Simulation summary

Compound  Symmetry  System  Functional  Remark  Defect formation enthalpy ΔHf [eV]
monoclinic AsSeCl  No. 12  neutral selenium vacancy, 36-site supercell, all Δμ = 0 relative to the elemental phases  optB88-vdW  doubtful: it includes the strain energy of another functional's geometry  1.33